compound  symmetry  system  measured  method  remark  formation energy [eV/atom]
RuPdSi2  P21  -  -  rev-vdW-DF2  doubtful: it includes the strain energy of another functional's geometry  -0.53
HgSbS2  R-3m, no. 166  -  -  GGA-PBEsol  doubtful: it includes the strain energy of another functional's geometry  -0.13
Cd2ZnF6  P-3m1, no. 164  -  -  GGA-PBEsol  -  -2.16
Hf3ZrSe8  C2/m  -  -  PET-MAD-S 1.6 (machine-learned potential)  -  -1.43
ZrO2  P42/nmc, no. 137  -  ZrO2 (phase not stated): formation enthalpy = -1090 kJ/mol (298 K)  GGA-PBE  -  -3.56
Sr2HfSnO6  C2/m, no. 12  -  -  GGA-PBEsol  -  -2.94
MoCoGe  P-62m  -  -  MACE-MPA-0 (machine-learned potential)  -  -0.14
alpha-TiO  C2/m  -  formation enthalpy = -519.61 kJ/mol, or -2.6927 eV/atom (s-A (low-temperature), 298 K)  WC  -  -2.72
Pb2AsPS6  C2/m, no. 12  -  -  GGA-PBE  -  -0.05
YAl3O6  C2/m  -  -  GGA-PBEsol  doubtful: it includes the strain energy of another functional's geometry  -3.14
TaNb2SbO10  Pm, no. 6  -  -  GGA-PBEsol  -  -2.40
Li2TaSbO6  R-3  -  -  SevenNet-0 (machine-learned potential)  -  -2.21
Ge7Sn  P3m1, no. 156  -  -  MS2  doubtful: it includes the strain energy of another functional's geometry  0.04
WNbCo6  P4/mmm  -  -  r²SCAN  -  0.06
Na2SiMoO6  R-3  -  -  GGA-PBEsol  -  -2.23
SnPb2CGe2  I-4m2, no. 119  -  -  LDA  doubtful: it includes the strain energy of another functional's geometry  0.71
In6AlSb5As2  R3m  -  -  GGA-PBE  doubtful: it includes the strain energy of another functional's geometry  -0.14
FeIr2NbO8  Imm2, no. 44  -  -  LDA  -  -1.85
InAl3As2N2  C2, no. 5  -  -  PET-OMAD-S+D3(BJ) (machine-learned potential)  -  -0.59
Sr2ZrHfO6  Amm2, no. 38  -  -  SevenNet-l3i5 (machine-learned potential)  -  -3.28
SnGeTiSiO8  Imm2, no. 44  -  -  r²SCAN  -  -2.39
Li2CoAlF7  Imma, no. 74  -  -  PBE+U  -  -3.15
Sn2GePb5  Pmm2  -  -  PET-OMAD-S (machine-learned potential)  -  0.21
ScAlN2  C2/m, no. 12  -  -  SevenNet-0 (machine-learned potential)  -  -1.52
Ge5SnN8  R-3m, no. 166  -  -  SevenNet-l3i5+D3(BJ) (machine-learned potential)  -  -0.06
Ba3Hf2SnO9  P4/mmm, no. 123  -  -  vdW-DF2  -  -3.41
In2NAs  Pmm2, no. 25  -  -  LDA  -  -0.10
ZrSn3S8  R-3m, no. 166  -  -  r²SCAN  -  -0.79
Sr2BiTaO6  I4/m, no. 87  -  -  LDA  -  -2.89
MnHfO3  R3c, no. 161  -  -  r²SCAN  not the ground state; doubtful: it includes the strain energy of another functional's geometry  -3.11
Ga2SeS  -  ultrathin sheet  -  PET-OMat-S (machine-learned potential)  -  -0.61
CdCuO2  P4/mmm, no. 123  -  -  GGA-PBE  -  -0.65